Simulation summary

r2SCAN meta-GGA predicts that Ba3Mo2O9 (space group R-3c) has a computed band gap of 3.13 eV.
HSE06 hybrid DFT gives SrCdB<sub>8</sub>O<sub>14</sub> (space group Pm, No. 6) a computed band gap of 5.48 eV.